crystal & space group & system & functional & remark & energy of formation [eV per atom] & experiment \\
\hline
InGaNAs & R3m & - & LDA & doubtful: it includes the strain energy of another functional's geometry & 0.12 & - \\
HfSe & P-6m2 & - & GGA-PBEsol & - & -1.29 & - \\
HfZr$_{3}$N$_{4}$ & No. 47 & - & r²SCAN & - & -1.99 & - \\
KNa$_{2}$CoF$_{6}$ & No. 225 & - & GGA-PBEsol & - & -2.22 & - \\
CdInAlO$_{4}$ & No. 160 & - & MACE-MPA-0 (machine-learned potential) & - & -2.03 & - \\
alpha-SnS & - & - & rVV10 & - & -0.62 & formation enthalpy = -100 kJ/mol (298 K) \\
Bi6Te6Se2S & - & sheet & LDA & doubtful: it includes the strain energy of another functional's geometry & -0.20 & - \\
Pt$_{2}$GeSi & No. 31 & - & GGA-PBE & doubtful: it includes the strain energy of another functional's geometry & -0.55 & - \\
Hf$_{2}$TaC$_{3}$ & No. 139 & - & SevenNet-0 (machine-learned potential) & - & -0.91 & - \\
InAl$_{2}$ & No. 164 & - & PET-MAD-S 1.6 (machine-learned potential) & - & 0.15 & - \\
Na$_{3}$LiV$_{4}$O$_{12}$ & No. 5 & - & WC & doubtful: it includes the strain energy of another functional's geometry & -2.30 & - \\
Sr2HfTiO6 & Fm-3m & - & MACE-MPA-0 (machine-learned potential) & - & -3.40 & - \\
PdAuSn$_{6}$Bi$_{2}$ & No. 3 & - & PET-MAD-S 1.6 (machine-learned potential) & - & -0.03 & - \\
Ga2ScAlO6 & P1 & - & r²SCAN & - & -2.77 & - \\
In$_{4}$Se$_{3}$S & No. 31 & free-standing 2D crystal, 1 layer & PBE+D3(BJ) & - & -0.44 & - \\
RuNiGe$_{2}$ & No. 11 & - & PET-OMat-S (machine-learned potential) & - & -0.25 & - \\
RbAuIBr2 & P-1 & - & PW91 & doubtful: it includes the strain energy of another functional's geometry & -0.91 & - \\
YB$_{2}$C$_{2}$ & No. 127 & - & LDA & - & -0.53 & - \\
BaSrNb$_{2}$O$_{6}$ & No. 123 & - & LDA & - & -3.31 & - \\
fluorite CeO$_{2}$ & - & - & GGA-PBE & - & -3.42 & formation enthalpy = -260.2 kcal/mol (fluorite, 298 K) \\
VCrF6 & R-3 & - & LDA & doubtful: it includes the strain energy of another functional's geometry & -2.86 & - \\
GaAl$_{4}$Sb$_{5}$ & No. 160 & - & TPSS & doubtful: it includes the strain energy of another functional's geometry & -0.13 & - \\
HgSiN$_{2}$ & No. 156 & - & GGA-PBE & - & 0.29 & - \\
GaAlNP & No. 160 & - & PET-MAD-S 1.6 (machine-learned potential) & - & -0.34 & - \\